First-principles data

Formula	Case	Functional	Remark	Ga 2p3/2 XPS peak position on a binding-energy scale zeroed at the adsorbate-free surface's vacuum level and calibrated with one measured line [eV]
amorphous InGaZnO4 with 6.9 OH per nm²	Ga atom (bonded to 3 Cl, and to O of the surface) of intact adsorbed GaCl3, coverage 0.86 per nm²	r²SCAN ΔSCF on r²SCAN+rVV10 geometries	its lab check passed, but had no case like this; one small patch, and a learned potential made the glass; the surface is metastable, as it has a lower form; its calibration, in a metal, may not carry over; at best metastable, as a reacted form is lower	1123.71